Formula; Space group; Case; Theory; E_latt (HSE06+MBD) [kJ mol⁻¹]
As4S5 (tetraarsenic pentasulfide); No. 11; scheme: MBD, parts: molecules; HSE06+MBD (on r2SCAN+rVV10's structures); 102.0